First-principles data

BaSn3S4 (space group Pm, #6) by r2SCAN → calculated bandgap energy 1.09 eV